Computed values

HSE06 hybrid DFT run on MgB2C2 [Cmce, No. 64], (001) slab, terminated by a half layer of Mg, with BC3, B6C2 and BC3 beneath, from the bulk band edges finished: electron affinity = 1.85 eV
r²SCAN+rVV10 run on CuRb2Br2Cl2 [Cmce, No. 64], (001) slab, Cl-terminated, with Rb2CuBr2 beneath, from the bulk band edges finished: electron affinity = 5.59 eV
r²SCAN+rVV10 run on InSe2 [C2/m, No. 12], (001) slab, Se-terminated, with In beneath, from the bulk band edges finished: electron affinity = 5.36 eV
HSE06 hybrid DFT run on P2TeS6 [R3], (0001) surface, ending in 3 S over P, from the bulk band edges finished: electron affinity = 4.43 eV
r2SCAN meta-GGA run on Sc4Ba3O9 [R-3, No. 148], (02-27) slab, terminated by Ba (out of Ba3Sc4O7), with O, Ba2Sc4O7 (out of Ba3Sc4O7) and O beneath, from the bulk band edges finished: electron affinity = -0.32 eV
r2SCAN meta-GGA run on Cu2BiO4 [I41/a, No. 88], (211) slab, O-terminated, with BiO beneath, from the bulk band edges finished: electron affinity = 5.19 eV
r2SCAN meta-GGA run on barium monoaluminate [P212121, No. 19], (101) slab, Ba4O4-terminated, with O beneath, from the bulk band edges finished: electron affinity = 0.39 eV
r²SCAN+U+rVV10 run on InMnF3 [P-1, No. 2], (001) slab, In-terminated, with F beneath, from the bulk band edges finished: electron affinity = 3.01 eV
HSE06 hybrid DFT run on ordered ZnTe0.125Se0.875 [F-43m, No. 216], (100) slab, terminated by a half layer of Zn, with TeSe3 beneath, from the bulk band edges finished: electron affinity = 3.58 eV
r2SCAN meta-GGA run on apatite-type La3Ba2Si3O12F, (10-11) slab, terminated by a half layer of O, with a half layer of La, O, a half layer of O and Si beneath, from the bulk band edges finished: electron affinity = 0.31 eV
r²SCAN+U run on V2GaO5 [C2/c, No. 15], (001) slab, terminated by a half layer of V, with O beneath, from the bulk band edges finished: electron affinity = 4.14 eV
HSE06 hybrid DFT run on monocalcium silicate-walstromite, (011) slab, O-terminated, with CaO2 beneath, from the bulk band edges finished: electron affinity = 1.37 eV
HSE06 hybrid DFT run on Mg2AsN3 [Cmc21, No. 36], (010) slab, N-terminated, with Mg2As beneath, from the bulk band edges finished: electron affinity = 1.75 eV
r2SCAN meta-GGA run on Sr4Ba3O7 [Immm, No. 71], (011) slab, terminated by a half layer of Ba, with O, Ba, O and Sr beneath, from the bulk band edges finished: electron affinity = 0.13 eV
r²SCAN+rVV10 run on Bi2TlCl7 [P-1, No. 2], (100) slab, Cl-terminated, with Tl (out of TlCl) and Cl beneath, from the bulk band edges finished: electron affinity = 3.86 eV
HSE06 hybrid DFT run on CrCuAgF6 [C2/c, No. 15], (110) slab, terminated by Cu (out of CuCrF), with 2 F (out of 3 F), F (out of 3 F), CrF (out of CuCrF) and F beneath, from the bulk band edges finished: electron affinity = 2.75 eV
HSE06 hybrid DFT run on SnSrBa [Pnma, No. 62], (100) slab, Ba-terminated, with Sr beneath, from the bulk band edges finished: electron affinity = 1.65 eV
r²SCAN+rVV10 run on C7H7KO6S [P-1, No. 2], (100) slab, H2O2-terminated, with 2 H beneath, from the bulk band edges finished: electron affinity = 3.36 eV
r²SCAN+rVV10 run on Sb2Se3 [P21/c], (021) surface, ending in 2 Se over Sb, from the bulk band edges finished: electron affinity = 4.74 eV [experiment: Sb2Se3 (Pnma): electron affinity = 4.15 eV]
r2SCAN meta-GGA run on SnZn2GeN4 [I-4, No. 82], (001) slab, terminated by Sn (out of ZnSn), with 2 N beneath, from the bulk band edges finished: electron affinity = 4.19 eV
r²SCAN+rVV10 run on TmTlSe2 [R-3m, No. 166], (10-17) slab, terminated by a half layer of Tl, with Se beneath, from the bulk band edges (remark: 4f levels left out) finished: electron affinity = 2.80 eV
HSE06 hybrid DFT run on silicon monophosphide [R-3m, No. 166], (0001) slab, P-terminated, with Si beneath, from the bulk band edges finished: electron affinity = 4.17 eV
HSE06 hybrid DFT run on Zn3Cu6As4S12 [R3, No. 146], (10-11) slab, AsS-terminated, with As beneath, from the bulk band edges finished: electron affinity = 4.53 eV
HSE06 hybrid DFT run on GaAgTeSe [Cc, No. 9], (11-1) slab, Ag-terminated, with Se beneath, from the bulk band edges finished: electron affinity = 4.11 eV